Simulation summary

HF-promoted aqueous Si–Cl hydrolysis in SiH2(SiH3)–Cl (a model cluster for Si after halogen etching), 1 M etchant, 3 more waters treated explicitly, associative channel / PBE0-D3(BJ)/SMD//B3LYP-D4 (remark: this method missed its lab check) / free energy of the pre-reaction complex with respect to the isolated reactants at 25 °C: 29.3 kJ mol⁻¹ / ΔG(INT) vs. separated reactants (adduct, 25 °C): 24.3 kJ mol⁻¹ / ΔG(TS2, Si–Cl cleavage + H transfer) vs. separated reactants at 25 °C: 28.7 kJ mol⁻¹ / Gibbs free energy of the product complex relative to the separated reactants at 25 °C: 6.9 kJ mol⁻¹
oxygen-doped wurtzite Al0.75Sc0.25N (6.25% of the anion sites) with 2.08% compensating cation vacancies, no applied stress, one SQS realization with cell contents Al35Sc12N45O3 / r2SCAN+rVV10 / average Born effective charge of O perpendicular to the c axis: -2.04 e / mean c-axis Born effective charge of O: -2.84 e
tantalum nitride (Ta2N) (P-3m1, #164), randomly distributed substitutional C on N sites, concentration 18% on the nitrogen sublattice, 6.1 per 100 sites overall / PBEsol / density of states at the Fermi level: 0.37 states/(eV atom)
clean Co(0001) single-crystal surface, ordered monolayer of the alcohol C8H18O (R-OH → RO* + ½ H2, R = octyl), packing density 3.81 molecules/nm², 1 per supercell / BEEF-vdW on rev-vdW-DF2 geometries (remark: not checked against measurements; uncertain by about 0.2 μB) / adsorption-induced change in the spin magnetic moment of the ferromagnetic slab: 0.1 μB per molecule
reaction Ta(N(CH3)2)2(NH)* → Ta(N(CH3)2)2* + NH* on N-terminated ε-TaN(10-11) / harmonic transition-state theory on optB88-vdW//rev-vdW-DF2 (remark: the same calculation in rev-vdW-DF2 missed its lab check on barriers; the saddle has no imaginary mode on a rigid slab; the barrier may be too low, as DFT didn't follow the whole path) / log10(kf/s⁻¹) at 200 °C: -0.2 / log10(kf/s⁻¹) at 300 °C: 2.1 / log10(kf/s⁻¹) at 400 °C: 3.7 / log₁₀(k_−1/s⁻¹), reverse step, per site with θ = 1 for each reacting adsorbate, T = 300 °C: 6.5
(111) intrinsic SF in a zincblende CdTe0.833Se0.167 mixed crystal with randomly distributed alloy atoms, segregation not included / HSE06 on r2SCAN geometries (remark: the same calculation in r2SCAN missed its lab check) / fault energy per unit area: 7.5 mJ/m²
amorphous In-Ga-Zn oxide (In:Ga:Zn = 4:2:3), O atom (bonded to 3 In and 1 Zn at 2.08 to 2.21 Å), defect-free, quenched sample 4 / r2SCAN with semicore states (remark: such values missed their lab check; a learned potential made the glass) / ¹⁷O quadrupole coupling constant (C_Q): 1.99 MHz
gaseous Pt(PF3), name: (trifluorophosphine)platinum / binary-encounter-Bethe (BEB) theory on Hartree-Fock orbitals with an ωB97M-V threshold (remark: not checked against measurements; its ionization threshold is unsure; Hartree-Fock's electronic state may differ from DFT's) / total ionisation cross section σ_ion for 10 eV electrons: 0.169 Å² / total ionisation cross section σ_ion for 12 eV electrons: 0.783 Å² / total ionisation cross section σ_ion for 15 eV electrons: 2.04 Å² / total ionisation cross section σ_ion for 20 eV electrons: 3.91 Å² / total ionisation cross section σ_ion for 30 eV electrons: 7.21 Å² / total ionisation cross section σ_ion for 50 eV electrons: 10.3 Å²
phosphosilicate glass with one P to eight Si (modelled as Si32P4O74), reaction P=O + HF → P(F)-OH of one molecule with one P=O bond, at the bond with the lowest transition state found / rev-vdW-DF2 on r2SCAN+rVV10 geometries (remark: barely checked against measurements; the glass is a bond-switching model; probably about 0.2 eV too low, to judge by coupled cluster on molecules) / activation energy relative to the molecule's lowest-energy state next to the bond: 0.50 eV
H at an interstitial site in amorphous In-Ga oxide (In:Ga = 1:1 at. ratio), N = 180 atoms, sample 6, EF − E_CBM = 0, with respect to ½H2 / HSE06 (remark: a learned potential made the glass; the activation energy is too high, to judge by measurements) / combined formation (lowest) and long-range migration energy, E_f + Eb, in the +1 charge state: 0.47 eV
gas-phase addition MoO2(acac)2 + H2O → MoO(acac)2(OH)2, acac: acetylacetonate / transition-state theory with Eckart tunneling on ωB97M-V//ωB97X-D3(BJ) (remark: not checked against measurements; may be far slower at low pressure) / log10 k_HPL at 100 °C (k in cm³/molecule/s): -29.9 / log10 k_HPL at 200 °C (k in cm³/molecule/s): -26.7 / log10 k_HPL at 300 °C (k in cm³/molecule/s): -24.5 / log10 k_HPL at 400 °C (k in cm³/molecule/s): -22.9
OH-terminated amorphous MoO3 (4.1 groups/nm², a model for natively oxidized Mo) relative to OH-terminated amorphous SiO2 (4.1 groups/nm²), initial uptake of tetraisopropoxohafnium with no inhibitor, under 10 Pa of precursor / transition-state theory on optB88-vdW//r2SCAN+rVV10 (no better than guessing on published processes) (remark: r2SCAN+rVV10 missed its lab check on sticking probabilities; first steps on ideal surfaces, not a film's selectivity; one patch of a glass that a learned potential made; the slab has a lower form; this approach missed its lab check on selectivity; uptake on oxidised Mo may be too high) / log10(rate on oxidised Mo / rate on SiO2) at 150 °C: 0.0 / log10(rate on oxidised Mo / rate on SiO2) at 250 °C: 0.0 / log10(rate on oxidised Mo / rate on SiO2) at 350 °C: 0.0